amorphous Al2O3 with 7.2 OH per nm², reaction OH* + imidazole → N2C3H3* + H2O, 1.11 nm² cell, gas at 10 Pa by transition-state theory on rev-vdW-DF2//r2SCAN+rVV10 (remark: not checked against measurements; one patch of a glass that a learned potential made; other bonds change too; the slab has a lower form) => Ea,des of the gaseous product at 250 °C (Arrhenius) 0.80 eV, log10 k_des (k_des in s⁻¹) for the gaseous product at 250 °C 8.7
fluorine-on-oxygen substitutional defect in amorphous indium-gallium-zinc oxide (In:Ga:Zn molar ratio of 1:2:1), at an O site originally bonded to Ga at 1.85 Å, Ga at 1.86 Å, In at 2.22 Å by HSE06 (relaxed in HSE06) (remark: a learned potential made the glass; not checked against measurements; one site in one model) => (+/-) thermodynamic transition level below the conduction band edge -0.52 eV